DFT results

When the (100) surface of TiPtAuCu in I-4m2 (11.7 Å film) is calculated with GGA-PBEsol, the γ_surf is 2.05 J/m2.